DFT results

formula; symmetry; functional; result
wurtzite-stannite copper zinc silicon sulfide (010)/hexagonal molybdenum ditelluride (0001) heterostructure; -; r2SCAN+rVV10 with HSE06 band edges; "valence-band offset (Cu2ZnSiS4 minus MoTe2) -0.121 eV; conduction-band offset (Cu2ZnSiS4 minus MoTe2) 1.37 eV"
Pd2PrAs2 (103); #139; DFT (PBEsol); E_vac − E_F 4.04 eV